When the aqueous cleavage of the Hf-O bond of Hf(OH)3-OTi(OH)3 (a cluster model of doped or mixed HfO2) by HF with H3O⁺ (3 additional explicit water molecules, 1 M preassociated etchant, incoming ligand binds to the metal first) is calculated with ωB97M-V/SMD//B3LYP-D4 (remark: this method missed its lab check; in ωB97M-V/SMD it lies below a neighboring minimum, so is no barrier from that side; includes the metal's uptake of water; the metal may hold too few waters; forms with a further bridge, which can be much lower, were left out), the ΔG‡ of TS2 (2 H transfers) measured from the separated reactants at 25 °C is -93.0 kJ mol⁻¹.